r2SCAN gives Ba3Ti2InO9 (P-3m1) a DOS near EF (about ±0.4 eV) of 0.455 states/eV per atom, a spin polarisation of the electronic states near the Fermi level of -45.09 % and a largest on-site spin moment of 0.234 Bohr magnetons. r2SCAN predicts that Ag substituting for Rh (14-fold site) in Y2Rh5As2 (P4/mmm) (1 in 20) has a unit-cell parameter a of 4.209 angstrom, a lattice parameter c of 8.752 angstrom, an average nearest-neighbor distance at the 14-coordinate dopant site of 2.984 angstrom and a change in average atomic volume of 0.774 %. HSE06 gives a neutral lithium vacancy defect in LiH2SeI (Pmma) (40-atom cell, from the pure elements) (remark: doubtful: it includes the strain energy of another functional's geometry) a defect formation energy of 3.80 eV. r2SCAN gives the (0 1 0) facet of YPt2In (P2_1/m) (8.7 Å film) an avg. NN distance rNN of 2.771 angstrom, an extent of the slab's atomic coordinates along the surface normal of 6.648 angstrom and a shortest interatomic distance d_min of 2.723 angstrom. rev-vdW-DF2 predicts that a neutral Cu vacancy (next to 4 Al, 4 Cu and 4 Nb) in TaNbCu3Al3 (P4mm) (32-atom cell) has a DOS near EF (about ±0.4 eV) of 0.541 states/eV per atom. MS-B86bl gives the (11-20) surface of In3AlSb4 (P3m1) (4.5 Å film) a theoretical smallest valence-to-conduction band gap at the same k-point of 1.542 eV. LDA gives G-phase Ti6Co7Al16 a DOS near EF (about ±0.4 eV) of 0.733 states/eV per atom. r2SCAN+rVV10 gives Ru3Co5Si8 (R3) a DOS near EF (about ±0.4 eV) of 0.287 states/eV per atom, a spin polarisation of the electronic states near the Fermi level of -27.16 % and a largest on-site spin moment of 0.934 Bohr magnetons. HSE06 gives sulfur replacing chlorine in Sr2HFCl2 (P-4m2) (1 in 16) a unit-cell parameter a of 4.130 angstrom, a lattice parameter c of 7.008 angstrom, an average nearest-neighbor distance at the 9-coordinate dopant site of 3.098 angstrom and a change in average atomic volume of 0.374 %. HSE06 predicts that a neutral In vacancy (14-fold site) in CaPd6In6 (C2/m) (26-atom cell) has a DOS near EF (about ±0.4 eV) of 0.384 states/eV per atom. r2SCAN predicts that the (10-10) facet of TiCoGe (P6_3mc) (3.4 Å film) has a net magnetization of 0.52 μB per atom. PBEsol predicts that HgSnBi2 (Fm-3m) (remark: doubtful) has a DOS near EF (about ±0.2 eV) of 0.644 states/eV per atom and a ⟨vF⟩ of 8.360 10⁵ m/s. r2SCAN+SOC predicts that the (1 0 1) facet of Nb8Au (I4/mmm) (9.5 Å film) (remark: doubtful: it includes the strain energy of another functional's geometry) has a γ_surf of 2.51 J/m². r2SCAN+SOC predicts that a neutral arsenic vacancy defect in ordered In0.5Ga0.5As0.5Sb0.5 (Pmn2_1) (32-atom cell, from the pure elements) (remark: doubtful: it includes the strain energy of another functional's geometry) has a defect formation energy of 2.87 eV. r2SCAN+D3(BJ) gives Hf3PtS8 (P2/m) a mean atomic volume of 21.6 Å3/atom. r2SCAN+SOC predicts that neutral antisite titanium on the iridium sublattice in Ti3Ir2CuGaAl2 (Amm2) (27-atom cell, from the pure elements) has a defect formation energy of 2.73 eV. r2SCAN gives Sb4SiSe7S (R3m) (remark: doubtful) an average electron effective mass of 0.24 m0. PET-MAD-S 1.6 (machine-learned potential) gives LaO3 (Cmcm) a mean atomic volume of 13.4 Å3/atom. PBEsol gives Fe2Pt3Ni (P4/mmm) a net magnetization of 1.19 μB per atom. HSE06 predicts that neutral antisite gallium on the yttrium sublattice in YRuGa (P-6m2) (36-atom cell) has a DOS near EF (about ±0.4 eV) of 0.455 states/eV per atom. PBEsol gives the (0 0 1) facet of LaPdSn2 (Cmcm) (9.3 Å film) an E_vac − EF of 4.04 eV. HSE06 predicts that the (1 0 0) facet of Nb2Si (I4/mcm) (6.1 Å film) has a DOS near EF (about ±0.2 eV) of 0.829 states/eV per atom. r2SCAN predicts that the (100) surface of MgHg4SeTe4 (Imm2) (9.1 Å film) has an electron affinity (EA) of 4.16 eV. PBEsol gives carbon replacing nitrogen (site 3 of 3) in Ga2NAs (Pm) (1 in 6) a ΔE_sub of 1.32 eV.